{"compound": "platinum disulfide", "system": "isolated sheet, under an in-plane biaxial strain of +4.8%", "method": "rSCAN", "ionization potential [eV]": 6.59}